adsorbed AlCl on Al-terminated Al3Ta(110); r²SCAN+rVV10//rev-vdW-DF2 (remark: the same calculation in rev-vdW-DF2 missed its lab check on binding energies; some starts fell apart, so it may be short-lived); ΔG_ads (harmonic approximation, 200 °C, 10 Pa): -0.68 eV; ΔG_ads (harmonic approximation, 300 °C, 10 Pa): -0.45 eV; ΔG_ads (harmonic approximation, 400 °C, 10 Pa): -0.21 eV
cyclo-C(CH2CH3)CH2CH2CH2CH2CH adsorbed on Mo(321); rev-vdW-DF2 (remark: this method missed its lab check on binding energies); ΔG_ads (harmonic approximation, 200 °C, 10 Pa): -0.56 eV; ΔG_ads (harmonic approximation, 300 °C, 10 Pa): -0.27 eV; ΔG_ads (harmonic approximation, 400 °C, 10 Pa): 0.02 eV
CH3C(CH2)OH/Ir(211) adsorption system; RPBE//rev-vdW-DF2 (remark: the same calculation in rev-vdW-DF2 missed its lab check on binding energies); ΔG_ads (harmonic approximation, 200 °C, 10 Pa): 0.35 eV; ΔG_ads (harmonic approximation, 300 °C, 10 Pa): 0.63 eV; ΔG_ads (harmonic approximation, 400 °C, 10 Pa): 0.91 eV
CH2CHCHO adsorbed on Rh(111); RPBE//rev-vdW-DF2 (remark: the same calculation in rev-vdW-DF2 missed its lab check on binding energies); ΔG_ads (harmonic approximation, 200 °C, 10 Pa): 0.66 eV; ΔG_ads (harmonic approximation, 300 °C, 10 Pa): 0.96 eV; ΔG_ads (harmonic approximation, 400 °C, 10 Pa): 1.25 eV
SiH3N(CH3)2/W(110) adsorption system; RPBE//rev-vdW-DF2 (remark: the same calculation in rev-vdW-DF2 missed its lab check on binding energies); ΔG_ads (harmonic approximation, 200 °C, 10 Pa): -0.60 eV; ΔG_ads (harmonic approximation, 300 °C, 10 Pa): -0.29 eV; ΔG_ads (harmonic approximation, 400 °C, 10 Pa): 0.01 eV
CH3 on Mo/N-terminated β-Mo2N(001); rev-vdW-DF2 (remark: this method missed its lab check on binding energies); ΔG_ads (harmonic approximation, 200 °C, 10 Pa): -1.05 eV; ΔG_ads (harmonic approximation, 300 °C, 10 Pa): -0.81 eV; ΔG_ads (harmonic approximation, 400 °C, 10 Pa): -0.57 eV
cyclo[CH(SiI3)CHCHCHCH]* on Ru/Si-terminated CsCl-type RuSi(110); optB88-vdW//rev-vdW-DF2 (remark: the same calculation in rev-vdW-DF2 missed its lab check on binding energies); ΔG_ads (harmonic approximation, 200 °C, 10 Pa): 0.05 eV; ΔG_ads (harmonic approximation, 300 °C, 10 Pa): 0.38 eV; ΔG_ads (harmonic approximation, 400 °C, 10 Pa): 0.70 eV
SiH2Br2–TiSi2(131) adsorption system (Strukturbericht C54 substrate, Si/Ti termination, Miller indices in the a < b < c setting); RPBE//rev-vdW-DF2 (remark: the same calculation in rev-vdW-DF2 missed its lab check on binding energies; an adsorbate has partly split; some starts fell apart, so it may be short-lived); ΔG_ads (harmonic approximation, 200 °C, 10 Pa): 0.48 eV; ΔG_ads (harmonic approximation, 300 °C, 10 Pa): 0.74 eV; ΔG_ads (harmonic approximation, 400 °C, 10 Pa): 1.00 eV
adsorbed CH3NH2 on the Si-terminated (011) facet of PtSi (axes chosen so that b < a < c); r²SCAN+rVV10//rev-vdW-DF2 (remark: the same calculation in rev-vdW-DF2 missed its lab check on binding energies); ΔG_ads (harmonic approximation, 200 °C, 10 Pa): -0.48 eV; ΔG_ads (harmonic approximation, 300 °C, 10 Pa): -0.23 eV; ΔG_ads (harmonic approximation, 400 °C, 10 Pa): 0.01 eV
cymene adsorbed on Ru(0001), cymene: p-cymene; r²SCAN+rVV10//rev-vdW-DF2 (remark: the same calculation in rev-vdW-DF2 missed its lab check on binding energies); ΔG_ads (harmonic approximation, 200 °C, 10 Pa): -1.81 eV; ΔG_ads (harmonic approximation, 300 °C, 10 Pa): -1.50 eV; ΔG_ads (harmonic approximation, 400 °C, 10 Pa): -1.19 eV
SiH3OCH(CH2N(CH3)2)(CH3) adsorbed on Si-terminated NiSi2(111); optB88-vdW//rev-vdW-DF2 (remark: the same calculation in rev-vdW-DF2 missed its lab check on binding energies; some starts fell apart, so it may be short-lived); ΔG_ads (harmonic approximation, 200 °C, 10 Pa): 0.40 eV; ΔG_ads (harmonic approximation, 300 °C, 10 Pa): 0.68 eV; ΔG_ads (harmonic approximation, 400 °C, 10 Pa): 0.96 eV
CH3Cl(ads) on HfSi(210) (Si-term., b < c < a); RPBE//rev-vdW-DF2 (remark: the same calculation in rev-vdW-DF2 missed its lab check on binding energies); ΔG_ads (harmonic approximation, 200 °C, 10 Pa): 0.87 eV; ΔG_ads (harmonic approximation, 300 °C, 10 Pa): 1.08 eV; ΔG_ads (harmonic approximation, 400 °C, 10 Pa): 1.30 eV
CH3NCH2 adsorbed on Ni-terminated δ-Ni2Si(100) (axes b < a < c); optB88-vdW//rev-vdW-DF2 (remark: the same calculation in rev-vdW-DF2 missed its lab check on binding energies); ΔG_ads (harmonic approximation, 200 °C, 10 Pa): -0.26 eV; ΔG_ads (harmonic approximation, 300 °C, 10 Pa): -0.01 eV; ΔG_ads (harmonic approximation, 400 °C, 10 Pa): 0.23 eV
adsorbed HF on the Si-terminated (011) facet of IrSi (axes chosen so that b < a < c); rev-vdW-DF2 (remark: this method missed its lab check on binding energies); ΔG_ads (harmonic approximation, 200 °C, 10 Pa): 0.62 eV; ΔG_ads (harmonic approximation, 300 °C, 10 Pa): 0.81 eV; ΔG_ads (harmonic approximation, 400 °C, 10 Pa): 1.00 eV
AlF2I adsorbed on IrAl(110) exposing both Al and Ir atoms; optB88-vdW//rev-vdW-DF2 (remark: the same calculation in rev-vdW-DF2 missed its lab check on binding energies; a pose with a barely broken bond is lower; some starts fell apart, so it may be short-lived); ΔG_ads (harmonic approximation, 200 °C, 10 Pa): -1.28 eV; ΔG_ads (harmonic approximation, 300 °C, 10 Pa): -1.01 eV; ΔG_ads (harmonic approximation, 400 °C, 10 Pa): -0.74 eV
CH3N(CH3)CHCH2 adsorbed on Ni/Si-terminated NiSi(010) (axes b < a < c); optB88-vdW//rev-vdW-DF2 (remark: the same calculation in rev-vdW-DF2 missed its lab check on binding energies); ΔG_ads (harmonic approximation, 200 °C, 10 Pa): -0.51 eV; ΔG_ads (harmonic approximation, 300 °C, 10 Pa): -0.20 eV; ΔG_ads (harmonic approximation, 400 °C, 10 Pa): 0.11 eV
N2 adsorbate on a Mo/Si-terminated (110) slab of tetragonal MoSi2; r²SCAN+rVV10//rev-vdW-DF2 (remark: the same calculation in rev-vdW-DF2 missed its lab check on binding energies); ΔG_ads (harmonic approximation, 200 °C, 10 Pa): 0.09 eV; ΔG_ads (harmonic approximation, 300 °C, 10 Pa): 0.31 eV; ΔG_ads (harmonic approximation, 400 °C, 10 Pa): 0.53 eV
AlCp adsorbed on Al-terminated RuAl(100); rev-vdW-DF2 (remark: this method missed its lab check on binding energies); ΔG_ads (harmonic approximation, 200 °C, 10 Pa): 0.28 eV; ΔG_ads (harmonic approximation, 300 °C, 10 Pa): 0.51 eV; ΔG_ads (harmonic approximation, 400 °C, 10 Pa): 0.73 eV
adsorbed MoO2 on Si-terminated Mo3Si(110); rev-vdW-DF2 (remark: this method missed its lab check on binding energies); ΔG_ads (harmonic approximation, 200 °C, 10 Pa): -4.37 eV; ΔG_ads (harmonic approximation, 300 °C, 10 Pa): -4.07 eV; ΔG_ads (harmonic approximation, 400 °C, 10 Pa): -3.78 eV
adsorbed AlHI2 on Al-terminated Al3Ti(110); r²SCAN+rVV10//rev-vdW-DF2 (remark: the same calculation in rev-vdW-DF2 missed its lab check on binding energies); ΔG_ads (harmonic approximation, 200 °C, 10 Pa): -1.12 eV; ΔG_ads (harmonic approximation, 300 °C, 10 Pa): -0.85 eV; ΔG_ads (harmonic approximation, 400 °C, 10 Pa): -0.58 eV
AlClI2 adsorbed on NiAl(110) exposing both Al and Ni atoms; rev-vdW-DF2 (remark: this method missed its lab check on binding energies; a pose with a barely broken bond is lower; some starts fell apart, so it may be short-lived); ΔG_ads (harmonic approximation, 200 °C, 10 Pa): -0.60 eV; ΔG_ads (harmonic approximation, 300 °C, 10 Pa): -0.34 eV; ΔG_ads (harmonic approximation, 400 °C, 10 Pa): -0.08 eV
Al(C2H5)F2 adsorbed on CoAl(110) exposing both Al and Co atoms; r²SCAN+rVV10//rev-vdW-DF2 (remark: the same calculation in rev-vdW-DF2 missed its lab check on binding energies; the slab's lower magnetic state isn't used); ΔG_ads (harmonic approximation, 200 °C, 10 Pa): -0.57 eV; ΔG_ads (harmonic approximation, 300 °C, 10 Pa): -0.29 eV; ΔG_ads (harmonic approximation, 400 °C, 10 Pa): -0.01 eV
WO2Cl2 adsorbed on Si-terminated tetragonal WSi2(112); rev-vdW-DF2 (remark: this method missed its lab check on binding energies); ΔG_ads (harmonic approximation, 200 °C, 10 Pa): -1.51 eV; ΔG_ads (harmonic approximation, 300 °C, 10 Pa): -1.22 eV; ΔG_ads (harmonic approximation, 400 °C, 10 Pa): -0.94 eV
N2O/Cu(111) adsorption system; rev-vdW-DF2 (remark: this method missed its lab check on binding energies); ΔG_ads (harmonic approximation, 200 °C, 10 Pa): 0.82 eV; ΔG_ads (harmonic approximation, 300 °C, 10 Pa): 1.01 eV; ΔG_ads (harmonic approximation, 400 °C, 10 Pa): 1.20 eV